DFT results

According to DFT-PBE, Li substituting for Mg (LiMg) in MgZnO2 (space group Cm) (25% Li doping, -2% biaxial strain in the (10-10) plane) has a unit cell dimension a of 5.776 Å, a unit-cell edge length b of 3.234 Å, a cell parameter along the c axis of 5.103 Å, a mean distance between the dopant and its 4 nearest neighbours of 1.993 Å and a ΔV_atom/V_atom of -0.956 %.

At the DFT (LDA) level, Li3FeF6 (space group P-31m) shows a unit cell dimension a of 4.747 Å and a cell parameter along the c axis of 4.756 Å.